First-principles data

## gas-phase dissociative ionization e⁻ + La(tBu)Cl2 → LaCl2⁺ + tBu + 2 e⁻
ωB97M-V//ωB97X-D3(BJ) results
remark: not checked against measurements
E$_{th}$ (thermochemical, 0 K): 8.44 eV

## gas-phase dissociative ionization e⁻ + BH2(OiPr) → BH(OiPr) + H⁺ + 2 e⁻
ωB97M-V//ωB97X-D3(BJ) results
remark: not checked against measurements
E$_{th}$ (thermochemical, 0 K): 17.91 eV

## the gas-phase ion-pair formation e⁻ + TaCpCl4 → TaCpCl3⁺ + Cl⁻ + e⁻
PBE0-D3(BJ)//ωB97X-D3(BJ) results
remark: not checked against measurements
E$_{th}$ (thermochemical, 0 K): 6.13 eV

## dissociative electron attachment to gas-phase RuF2(CO)2 producing RuF2(CO)⁻ and CO
ωB97M-V//ωB97X-D3(BJ) results
remark: not checked against measurements; a ground state's spin is unsure
E$_{th}$ (thermochemical, 0 K): -1.60 eV

## reaction SeOCl(g) + e⁻ → SeO⁻(g) + Cl(g)
B2GP-PLYP-D3(BJ)//ωB97X-D3(BJ) results
remark: not checked against measurements
E$_{th}$ (thermochemical, 0 K): 0.84 eV

## GeO + I⁺ + 2e⁻ channel in the electron ionization of gas-phase GeOI
CCSD(T)//ωB97X-D3(BJ) results
remark: not checked against measurements
E$_{th}$ (thermochemical, 0 K): 10.45 eV

## SCl(g) + e⁻ → S(g) + Cl⁻(g)
ωB97M-V//ωB97X-D3(BJ) results
remark: not checked against measurements
E$_{th}$ (thermochemical, 0 K): -0.57 eV

## gas-phase dissociative electron attachment e⁻ + CMe4 → CH2tBu⁻ + H, parent molecule: neopentane
CCSD(T)//ωB97X-D3(BJ) results
remark: not checked against measurements
E$_{th}$ (thermochemical, 0 K): 4.20 eV

## gas-phase ion-pair formation e⁻ + Se(iPr) → Se⁻ + iPr⁺ + e⁻
B2GP-PLYP-D3(BJ)//ωB97X-D3(BJ) results
remark: not checked against measurements
E$_{th}$ (thermochemical, 0 K): 7.90 eV

## SiF(NH$_{3}$) + F⁺ + 2e⁻ channel in the electron ionization of gas-phase SiF$_{2}$(NH$_{3}$)
ωB97M-V//ωB97X-D3(BJ) results
remark: not checked against measurements
E$_{th}$ (thermochemical, 0 K): 23.98 eV

## reaction SiCl$_{2}$I$_{2}$(g) + e⁻ → SiClI$_{2}$⁻(g) + Cl(g)
B2GP-PLYP-D3(BJ)//ωB97X-D3(BJ) results
remark: not checked against measurements
E$_{th}$ (thermochemical, 0 K): 1.24 eV

## production of OH⁻ plus Re(OH)$_{3}$ by dissociative attachment of a free electron to vapor-phase Re(OH)$_{4}$
PBE0-D3(BJ)//ωB97X-D3(BJ) results
remark: not checked against measurements
E$_{th}$ (thermochemical, 0 K): 1.71 eV